First-principles data

compound & space group & case & theory & remark & result \\
\hline
Zn₃Sr₄F₁₄ & No. 189 & - & GW (G0W0 from r2SCAN) & - & calculated maximum bandgap in the neighbourhood of the Fermi energy 9.240 eV; calculated highest occupied to lowest unoccupied eigenvalue gap 9.240 eV \\
ZnHgS₂ & No. 33 & phosphorus substituting for sulfur (site 1 of 2), 1 out of 16 & HSE06 & doubtful: the run may have ended in a false, metastable or unconverged electronic or spin state & calculated maximum bandgap in the neighbourhood of the Fermi energy 1.521 eV \\
Sn₃Ba₂S₈ & No. 12 & - & PBEsol+D3 & - & calculated maximum bandgap in the neighbourhood of the Fermi energy 0.904 eV; calculated highest occupied to lowest unoccupied eigenvalue gap 0.904 eV \\
In₈Te₃Se₄S & No. 156 & bromine substituting for selenium (site 3 of 4), 1 out of 12 & HSE06+D3(BJ) & - & calculated maximum bandgap in the neighbourhood of the Fermi energy 0.357 eV; calculated highest occupied to lowest unoccupied eigenvalue gap 0.000 eV \\
Sc3Cd2InO8 & Cm & - & DD-PBE0 & - & calculated maximum bandgap in the neighbourhood of the Fermi energy 3.767 eV; calculated highest occupied to lowest unoccupied eigenvalue gap 3.767 eV \\
AuPO₄ & No. 15 & platinum substituting for gold, 1 out of 6 & HSE06 & - & calculated maximum bandgap in the neighbourhood of the Fermi energy 1.846 eV; calculated highest occupied to lowest unoccupied eigenvalue gap 1.846 eV; cell spin magnetic moment 1 Bohr magnetons; largest atomic spin magnetic moment 0.547 Bohr magnetons \\
Cd3Zn5S2Te6 & Cm & neutral O interstitial, 32-atom cell & r2SCAN & - & calculated maximum bandgap in the neighbourhood of the Fermi energy 1.092 eV; calculated highest occupied to lowest unoccupied eigenvalue gap 1.092 eV \\
SiS2 & P21/c & - & LDA & - & calculated maximum bandgap in the neighbourhood of the Fermi energy 2.872 eV; calculated highest occupied to lowest unoccupied eigenvalue gap 2.872 eV \\
RuYKH₆ & No. 216 & - & MN12-SX & - & calculated maximum bandgap in the neighbourhood of the Fermi energy 4.076 eV; calculated highest occupied to lowest unoccupied eigenvalue gap 4.076 eV \\
PrCa₄B₃O₁₀ & No. 8 & - & HISS & doubtful & calculated maximum bandgap in the neighbourhood of the Fermi energy 6.182 eV \\
KH₃O₂ & No. 14 & rubidium substituting for potassium, 1 out of 8 & HSE06 & doubtful: the cell isn't fully relaxed & calculated maximum bandgap in the neighbourhood of the Fermi energy 6.036 eV; calculated highest occupied to lowest unoccupied eigenvalue gap 6.036 eV \\
Bi₂Ba₅OTe & No. 123 & phosphorus substituting for tellurium, 1 out of 4 & HSE06 & - & calculated maximum bandgap in the neighbourhood of the Fermi energy 1.152 eV; calculated highest occupied to lowest unoccupied eigenvalue gap 0.000 eV \\